DFT results

Calculations on an ordered monolayer of the phosphonic acid C8H19O3P (R-PO(OH)2 → RPO3* + H2, R = octyl) on clean Al(111) (molecules packed at 4.84 per nm², 1 to a cell) with BEEF-vdW on rev-vdW-DF2 geometries (remark: not checked against measurements) yield a Φ_bare of 4.32 eV.
With BEEF-vdW on rev-vdW-DF2 geometries, we obtain for an ordered monolayer of the phosphonic acid C11H25O4P (R-PO(OH)2 → RPO3H* + ½ H2, R = 11-hydroxyundecyl) on bare Ir(111) (3.93 molecules per nm², 1 per cell) (remark: not checked against measurements) a Φ_bare of 5.71 eV.